Computed values

PBE0-D3(BJ)/SMD//B3LYP-D4 run on the aqueous cleavage of the Si-O bond of Si(OH)3-OB(OH)3⁻ (a cluster model of borosilicate glass) by water (helped by NH3), 3 further explicit waters, etchant at 1 mol/L, associative path (remark: this method missed its lab check) finished: Gibbs energy of activation at 25 °C taken as the largest increase from the reactants or any preceding minimum = 64.3 kJ mol⁻¹, log10 of the Eyring rate constant per bond (s⁻¹) at 25 °C and 1 M etchant = 1.5